[RPBE//PBE0-D3(BJ)] gas-phase reaction Al(C2H5)2(dmap) → Al(CH3NCH2CH(CH3)O)(C2H5)2 + CH3, dmap: 1-dimethylamino-2-propoxide (remark: not checked against measurements): ΔH_298K of reaction = 236.8 kJ mol⁻¹
[ωB97M(2)//PBE0-D3(BJ)] gas-phase reaction CH3CH(OH)CH2NCH2 → CH2CHCH2NCH2 + H2O (remark: not checked against measurements): ΔH_298K of reaction = 71.2 kJ mol⁻¹
[ωB97M-V//ωB97X-D3(BJ)] the gas-phase abstraction TiCl3 + H → TiCl2 + HCl (remark: this method missed its lab check on transition metals' reaction enthalpies): 298 K reaction enthalpy = -9.9 kJ mol⁻¹, Gibbs free energy of reaction at 100 °C and 1 bar = -22.3 kJ mol⁻¹, Gibbs free energy of reaction at 200 °C and 1 bar = -25.2 kJ mol⁻¹, Gibbs free energy of reaction at 300 °C and 1 bar = -27.8 kJ mol⁻¹, Gibbs free energy of reaction at 400 °C and 1 bar = -30.2 kJ mol⁻¹
[ωB97M-V//PBE0-D3(BJ)] gas-phase reaction AsH2(tBu) → As(tBu) + H2 (remark: not checked against measurements): ΔH_298K for the reaction = 164.3 kJ mol⁻¹, ΔG (298 K, 1 bar) = 129 kJ mol⁻¹, ΔG (500 K, 1 bar) = 104 kJ mol⁻¹, ΔG (700 K, 1 bar) = 79 kJ mol⁻¹
[r2SCAN-D4//ωB97X-D3(BJ)] gas-phase conversion of HfCl4 to Hf(SiHCl2)Cl3 via silylation by SiH2Cl2 with release of HCl (remark: not checked against measurements): 298 K reaction enthalpy = 197.8 kJ mol⁻¹
[ωB97M-V//ωB97X-D3(BJ)] gas-phase reaction HfCpCl3 + Si(NH2)(OSiH3)3 → Hf(NHSi(OSiH3)3)Cl3 + CpH, second reactant: a molecular model of an amino group on oxide; surface modeled: silicon oxynitride (remark: not checked against measurements; the new group bends back onto the metal, which a surface may not allow): 298 K reaction enthalpy = 43.6 kJ mol⁻¹, Gibbs free energy of reaction at 100 °C and 1 bar = 58.0 kJ mol⁻¹, Gibbs free energy of reaction at 200 °C and 1 bar = 62.1 kJ mol⁻¹, Gibbs free energy of reaction at 300 °C and 1 bar = 66.3 kJ mol⁻¹, Gibbs free energy of reaction at 400 °C and 1 bar = 70.6 kJ mol⁻¹
[r2SCAN-D4//PBE0-D3(BJ)] the gas-phase reaction SiH3(NsBu2) → SiH(NsBu2) + H2: ΔH_298K for the reaction = 155.0 kJ mol⁻¹
[PBE0-D3(BJ)] gas-phase reaction BHBr2 → BBr + HBr (remark: not checked against measurements): ΔH_298K of reaction = 360.6 kJ mol⁻¹, molar reaction entropy at 298 K, 1 bar = 132 J/(mol K)
[PW6B95-D3(BJ)//ωB97X-D3(BJ)] the gas-phase oxidative addition WCp2 + H2 → WH2Cp2 (remark: the same calculation in ωB97M-V missed its lab check on transition metals' reaction enthalpies; strong spin-orbit coupling is left out): 298 K reaction enthalpy = -169.9 kJ mol⁻¹
[r2SCAN-D4//PBE0-D3(BJ)] gas-phase reaction Al(dmap)I2 → Al(CH3N(CH2)CH2CH(CH3)O)I + HI, dmap: 1-dimethylamino-2-propoxide (remark: not checked against measurements): ΔH_298K of reaction = 274.2 kJ mol⁻¹
[ωB97M-V//ωB97X-D3(BJ)] vapor-phase ligand metathesis of ScCl3 with Al(C2H5)3 giving Sc(C2H5)Cl2 and Al(C2H5)2Cl (remark: not checked against measurements): 298 K reaction enthalpy = 19.7 kJ mol⁻¹, Gibbs free energy of reaction at 100 °C and 1 bar = 13.6 kJ mol⁻¹, Gibbs free energy of reaction at 200 °C and 1 bar = 11.8 kJ mol⁻¹, Gibbs free energy of reaction at 300 °C and 1 bar = 9.9 kJ mol⁻¹, Gibbs free energy of reaction at 400 °C and 1 bar = 8.0 kJ mol⁻¹
[CCSD(T)//ωB97X-D3(BJ)] the gas-phase protolysis IrCp(CO)2 + HI → IrI(CO)2 + CpH (remark: the same calculation in ωB97M-V missed its lab check on transition metals' reaction enthalpies): 298 K reaction enthalpy = 80.6 kJ mol⁻¹